r²SCAN+rVV10, against HSE06's band edges run on Pb3SnTe4 in No. 123, H interstitial (H_i) finished: deepest defect level measured from the nearest band edge = 0.31 eV, EC − ED = 0.31 eV, acceptor CTL w.r.t. VBM = 0.34 eV, defect formation energy of interstitial hydrogen in the +1 charge state for EF at the top of the valence band = 1.43 eV
a hydrogen-like model (on r²SCAN+rVV10's band mass) run on Bi4As2Se3 in P-3m1, Cl on Se's site (remark: a hydrogen-like estimate) finished: deepest defect level measured from the nearest band edge = 0.00 eV, Cl donor ionization energy = 0.00 eV
r²SCAN, against HSE06's band edges run on BaSr3Te2Se2 in No. 166, Rb-on-Sr substitution (RbSr) finished: deepest defect level measured from the nearest band edge = 0.27 eV, acceptor CTL w.r.t. VBM = 0.27 eV
r²SCAN+rVV10, against HSE06's band edges run on PdIn2I8 in No. 12, H interstitial (H_i) finished: deepest defect level measured from the nearest band edge = 0.82 eV, EC − ED = 0.82 eV, defect formation energy of interstitial hydrogen in the +1 charge state for EF at the top of the valence band = 0.36 eV
r²SCAN+rVV10, against HSE06's band edges run on Ag2GeTeS2 in No. 44, P-on-S substitution (PS) finished: deepest defect level measured from the nearest band edge = 0.40 eV, EC − ED = 0.87 eV, acceptor CTL w.r.t. VBM = 0.58 eV, classical barrier for nonradiative carrier capture = 0.50 eV, photon energy at the acceptor emission maximum = 0.47 eV
r²SCAN, against HSE06's band edges run on GeS2 in No. 43, Ga-on-Ge substitution (GaGe) finished: deepest defect level measured from the nearest band edge = 1.15 eV, acceptor CTL w.r.t. VBM = 1.15 eV
r²SCAN, against HSE06's band edges run on chalcopyrite MgSiAs2, Li-on-Mg substitution (LiMg) finished: deepest defect level measured from the nearest band edge = 0.04 eV, acceptor CTL w.r.t. VBM = 0.04 eV
r²SCAN, against HSE06's band edges run on Mg3Be4Te7 in C2, Li on Be's site finished: deepest defect level measured from the nearest band edge = 0.40 eV, dopant acceptor level above the VBM = 0.40 eV